## ordered Al0.5Ga0.5As [Cm, #8]
GFN1-xTB (tight binding) results
energy of mixing from GaAs and AlAs in the P63mc structure: -27.9 meV/atom

## ordered Al0.25Ga0.75As [Cm, #8]
GFN1-xTB (tight binding) results
energy of mixing from GaAs and AlAs in the P63mc structure: -20.09 meV/atom

## GaAl5As6 [P31m, #157]
HSE results
remark: doubtful: it includes the strain energy of another functional's geometry
energy of mixing from GaAs and AlAs in the P63mc structure: 1.102 meV/atom

## ordered Al0.75Ga0.25As [Cm, #8]
DFT-LDA results
energy of mixing from GaAs and AlAs in the P63mc structure: 2.065 meV/atom